Task: estimate the r2SCAN+rVV10 result for K₆MnSe₄ in P6₃mc.
Answer: bulk modulus 22 GPa

Task: estimate the r2SCAN+U result for Ba₄CeMn₃O₃₂P₈ in C2/m.
Answer: bulk modulus 66 GPa

Q: What does DFT-r2SCAN give for Cu₂Li₂N₂Sr in P4/mbm?
A: The bulk modulus is 83 GPa.

Task: estimate the DFT-r2SCAN result for CsHf₂LuN₆Sc₂ in P3̄m1.
Answer: bulk modulus 163 GPa